Computed values

Compound	Space group	Functional	Mean atomic volume [Å³/atom]
Nb3Se4Te2	P1	r2SCAN+D3(BJ)-ATM	24.2